## a-SiO2 with a surface OH coverage of 4.1 per nm², reaction EtOH → OEt* + H* (by O-H scission, opening one of the surface's Si-O bonds; EtOH = ethanol), 1.45 nm² supercell
r²SCAN+rVV10 results
remark: one patch of a glass that a learned potential made; the slab has a lower form
H–O bond length of the newly formed bond in the product: 0.97 Å
O–Si bond length of the newly formed bond in the product: 1.62 Å